With HSE06, we obtain for the (V_B + Hᵢ) complex in BN (F4̄3m) (charge 0, spin 1, about C3v symmetry, nucleus: H with 1 N at 1.02 Å, part of the defect, 2.02 Å from the atom with the most spin) an isotropic component of the ¹H hyperfine tensor of 1.56 MHz, a T(¹H) (A∥ = A_iso + 2T) of 0.02 MHz, a site spin magnetisation (Voronoi-cell integration) of 0.028 electrons and a p-orbital spin population in the atom's PAW sphere of -0.001 electrons.